Calculated properties

- (010) TiAg₂Cu₃Al₄ surface [No. 8], 4.1 Å slab: HSE06 work function 4.3 eV
- MgPd6Ga8, (10-11) film, about 12 Å thick (on the ordered crystal's own axes): LDA work function 4.6 eV
- NbRu2RhAl2 [P4mm], (110) surface, 8.6 Å film: PBEsol work function 4.7 eV
- ZrMo4 [I4/m], (100) surface, 3.6 Å film: SG4 work function 4.2 eV
- (001) SrGa₂Al surface [No. 62], 17.2 Å slab: HSE06 work function 3.5 eV
- MoNi₂Zn, (110) surface slab, approximately 7 Å thick, with Ti on the outermost Mo sites: PBEsol work function 4.4 eV
- (010) Sc₃NiZn₂ surface [No. 65], 6.9 Å slab: MS-PBEl work function 3.9 eV
- (110) Ir₃CoSi₂ surface [No. 26], 10.4 Å slab: HSE06 (remark: doubtful) work function 5.0 eV
- (100) LaRhPdGa₂ surface [No. 129], 6.5 Å slab: r2SCAN+SOC work function 3.8 eV
- (110) Hf₂FePtSb₂ surface [No. 122], 10.9 Å slab: vdW-DF-cx work function 3.9 eV
- (110) Heusler TaCo₂Al surface, 8.3 Å slab: r2SCAN work function 4.6 eV
- NiCu₂Al₂, (010) surface slab, t_film ≈ 7 Å, surface ∥ parent {001}_tet: LDA work function 4.7 eV
- (100) FeSb₂O₆ surface [No. 136], 7.0 Å slab: LDA work function 6.1 eV
- La₂AgSi, (010) surface slab, ~9 Å thick, indexed on the ordered crystal's axes, outermost Ag replaced by Au: r2SCAN work function 2.8 eV
- (001) Pb₈Te surface [No. 139], 10.0 Å slab: r2SCAN+SOC work function 3.9 eV
- (110) Hf₃Mn₂Fe surface [No. 123], 8.8 Å slab: WC work function 4.0 eV
- (100) Ir₃Ni surface [No. 139], 5.6 Å slab: LDA work function 5.4 eV
- SnGeTe₃ [No. 162], nanosheet, 3-layer-thick film: BEEF-vdW work function 5.2 eV
- (110) Ta₃Ag₂ surface [No. 139], 4.7 Å slab: r2SCAN work function 4.4 eV
- (110) RuCoCuAl surface [No. 216], 6.1 Å slab: PBEsol (remark: doubtful: the cell's symmetry or starting geometry may have kept it from a lower structure) work function 4.9 eV
- Fe3Pt2Ni [P4/mmm], (101) surface, 10.3 Å film: HSE06 work function 4.3 eV
- (010) Hf₂RuSi₂ surface [No. 12], 8.0 Å slab: r2SCAN work function 4.4 eV
- (311) Cu3Au-type MnPt₃ surface, 4.7 Å slab: PBEsol work function 5.4 eV
- RuFeSi [Cmcm], (100) surface, 5.7 Å film: HSE06 (remark: doubtful) work function 4.9 eV